{"compound": "CuZnAs", "space_group": "Cmc21", "system": "Si replacing As, 1-in-8 replacement", "method": "r2SCAN", "lattice constant a [Å]": 4.117, "lattice constant b [Å]": 7.132, "lattice constant c [Å]": 7.202, "mean distance from the doped site to its 7 nearest neighbours [Å]": 2.427, "change in volume per atom [%]": -0.645}
{"compound": "TiRu2Pt2Al3", "space_group": "P4mm", "system": "(110) facet, 4.4 Å thick film", "method": "PBEsol", "work function [eV]": 4.77}
{"compound": "Ca2Cu2Ga", "space_group": "C2/c", "system": "(100) facet, 13.7 Å thick film", "method": "HSE12s", "calculated band gap [eV]": 0.00}
{"compound": "1T-TiTe2", "space_group": "P-3m1", "system": "Bi replacing Te, 1-in-18 replacement", "method": "r2SCAN+rVV10", "remark": "doubtful: it includes the strain energy of another functional's geometry", "substitution energy [eV]": 1.34}
{"compound": "D019 Mg3Y", "system": "neutral H at an interstitial site, 24-atom supercell, Y-rich conditions", "method": "HSE06", "remark": "doubtful: it includes the strain energy of another functional's geometry", "formation energy [eV]": -0.51}
{"compound": "Nb2MnIn", "space_group": "P4/mmm", "method": "GAM", "density of states within about 0.4 eV of the Fermi level [states/eV per atom]": 0.819}
{"compound": "Y2Cu3Zn4Al", "space_group": "P-4m2", "method": "r2SCAN+SOC", "density of states within about 0.4 eV of the Fermi level [states/eV per atom]": 0.512}
{"compound": "TaCu4Zn5", "space_group": "P4/mmm", "system": "neutral Cu antisite on the Zn site (site 1 of 3), 40-atom simulation cell", "method": "r2SCAN", "density of states within about 0.4 eV of the Fermi level [states/eV per atom]": 0.286}